Within r2SCAN on HSE06 geometries, palladium incorporated on the indium sublattice in bixbyite indium oxide (charge 0, spin 1/2, on the In site with 6 O at a mean 2.18 Å, about Ci symmetry, nucleus: In with 6 O at 2.14 to 2.24 Å, 3.35 Å from the atom with the most spin, mean of 2 alike, the lower in axial coupling's size of 2 such) (remark: rough, as it's sensitive to the k-mesh; the isotropic part lacks core polarization) is found to have a ¹¹⁵In isotropic hyperfine constant of -38.4 MHz and a ¹¹⁵In dipolar hyperfine coupling T (A∥ = A_iso + 2T) of 0.91 MHz.